DFT results

Crystal & System & Functional & Remark & Length of the shortest zirconium–oxygen bond [Å] & Maximum Zr–O bond length [Å] & Zr–N bond length to the adsorbate [Å] \\
\hline
surface-hydroxylated m-ZrO₂(1̄11) (4.5 OH_br/nm²) & surface Zr atom (bonded to 6 O, and to N of the adsorbate; 1.2 Å below the adsorbate-free surface's top heavy atom) beside the adsorbed product of the step (O)2Zr(NMe2)2* + H2O → (O)2Zr(NMe2)(OH)* + HNMe2 (earlier: Zr(NMe2)4 binds at O-H and loses NMe2 as HNMe2, then the grafted group loses NMe2 as HNMe2 to another O-H), coverage 0.75 per nm² & r2SCAN+rVV10 & the product may have lower forms & 2.09 & 2.27 & 2.32 \\